According to r²SCAN+rVV10, Ti replacing Bi in Bi1 Cr1 S3 (P-1) (site fraction 1/6) has a substitutional energy of -2.35 eV.

At the PBEsol level, Ga substituting for Zn (site 1 of 3) in HgZn2O3 (Fdd2) (1 in 8) shows a substitutional energy of -1.26 eV.

According to r2SCAN, Mg substituting for Sn (next to 2 Si and 2 Sn) in Sn4Ge3Si5 (Pm) (1 in 8) (remark: doubtful) has a substitutional energy of 0.50 eV.

According to PBEsol, Li substituting for Ag (next to 10 Ag and 2 Pt) in PtAg8 (I4/mmm) (1 in 24) has a substitutional energy of -0.69 eV.